r²SCAN predicts that cubic SrNiP in P213 has an interband imaginary permittivity ε″ at 3 eV of 6.8 and an interband imaginary permittivity ε″ at 5 eV of 8.4.

r²SCAN gives CaLaAl in R-3m an interband imaginary permittivity ε″ at 0.5 eV of 26, an interband imaginary permittivity ε″ at 0.75 eV of 27, an interband imaginary permittivity ε″ at 1 eV of 30, an interband imaginary permittivity ε″ at 1.25 eV of 34, an interband imaginary permittivity ε″ at 1.5 eV of 31 and an interband imaginary permittivity ε″ at 2 eV of 25.

r²SCAN predicts that tetragonal Sc2TiIr5B2 in P4/mbm has an interband imaginary permittivity ε″ at 3 eV of 22 and an interband imaginary permittivity ε″ at 5 eV of 14.

r²SCAN gives Ba2Pt4SnGe3 in P-4m2 an interband imaginary permittivity ε″ at 0.5 eV of 48, an interband imaginary permittivity ε″ at 0.75 eV of 39, an interband imaginary permittivity ε″ at 1 eV of 34, an interband imaginary permittivity ε″ at 1.25 eV of 24, an interband imaginary permittivity ε″ at 1.5 eV of 22 and an interband imaginary permittivity ε″ at 2 eV of 15.

r2SCAN+rVV10 gives rhombohedral Y2InSe in R-3m an interband imaginary permittivity ε″ at 0.5 eV of 7.0, an interband imaginary permittivity ε″ at 0.75 eV of 12, an interband imaginary permittivity ε″ at 1 eV of 23, an interband imaginary permittivity ε″ at 1.25 eV of 25, an interband imaginary permittivity ε″ at 1.5 eV of 24 and an interband imaginary permittivity ε″ at 2 eV of 15.

r²SCAN predicts that orthorhombic Sr3Pd4Ge4 in Immm has an interband imaginary permittivity ε″ at 3 eV of 6.9 and an interband imaginary permittivity ε″ at 5 eV of 5.3.

r²SCAN predicts that rhombohedral Ta2V3Si in R-3m has an interband imaginary permittivity ε″ at 0.5 eV of 125, an interband imaginary permittivity ε″ at 0.75 eV of 67, an interband imaginary permittivity ε″ at 1 eV of 34, an interband imaginary permittivity ε″ at 1.25 eV of 32, an interband imaginary permittivity ε″ at 1.5 eV of 30 and an interband imaginary permittivity ε″ at 2 eV of 29.

r²SCAN gives orthorhombic La2Zn3 in Fdd2 an interband imaginary permittivity ε″ at 0.5 eV of 96, an interband imaginary permittivity ε″ at 0.75 eV of 73, an interband imaginary permittivity ε″ at 1 eV of 52, an interband imaginary permittivity ε″ at 1.25 eV of 42, an interband imaginary permittivity ε″ at 1.5 eV of 30 and an interband imaginary permittivity ε″ at 2 eV of 20.

r²SCAN predicts that cubic NbPdCu4 in F-43m has an interband imaginary permittivity ε″ at 0.5 eV of 41, an interband imaginary permittivity ε″ at 0.75 eV of 56, an interband imaginary permittivity ε″ at 1 eV of 53, an interband imaginary permittivity ε″ at 1.25 eV of 37, an interband imaginary permittivity ε″ at 1.5 eV of 38 and an interband imaginary permittivity ε″ at 2 eV of 21.

r²SCAN gives orthorhombic Ho2ReC2 in Pnma an interband imaginary permittivity ε″ at 3 eV of 12 and an interband imaginary permittivity ε″ at 5 eV of 6.7.

r²SCAN predicts that monoclinic Hf2Zr3NbN6 in C2/m has an interband imaginary permittivity ε″ at 0.5 eV of 83, an interband imaginary permittivity ε″ at 0.75 eV of 78, an interband imaginary permittivity ε″ at 1 eV of 70, an interband imaginary permittivity ε″ at 1.25 eV of 33, an interband imaginary permittivity ε″ at 1.5 eV of 17 and an interband imaginary permittivity ε″ at 2 eV of 6.4.

r2SCAN+rVV10 predicts that orthorhombic Sb3As in Pmm2 has an interband imaginary permittivity ε″ at 3 eV of 14 and an interband imaginary permittivity ε″ at 5 eV of 5.1.

r²SCAN gives tetragonal Y5CSe4 in I4/m an interband imaginary permittivity ε″ at 3 eV of 4.0 and an interband imaginary permittivity ε″ at 5 eV of 7.7.

r²SCAN predicts that monoclinic Pd7Al3 in C2/m has an interband imaginary permittivity ε″ at 0.5 eV of 86, an interband imaginary permittivity ε″ at 0.75 eV of 48, an interband imaginary permittivity ε″ at 1 eV of 40, an interband imaginary permittivity ε″ at 1.25 eV of 35, an interband imaginary permittivity ε″ at 1.5 eV of 29 and an interband imaginary permittivity ε″ at 2 eV of 20.

r²SCAN predicts that orthorhombic LaYIr2Ge4 in Immm has an interband imaginary permittivity ε″ at 0.5 eV of 50, an interband imaginary permittivity ε″ at 0.75 eV of 31, an interband imaginary permittivity ε″ at 1 eV of 25, an interband imaginary permittivity ε″ at 1.25 eV of 18, an interband imaginary permittivity ε″ at 1.5 eV of 15 and an interband imaginary permittivity ε″ at 2 eV of 13.

r²SCAN predicts that SrPd6Ga12 in R-3m has an interband imaginary permittivity ε″ at 3 eV of 12 and an interband imaginary permittivity ε″ at 5 eV of 6.6.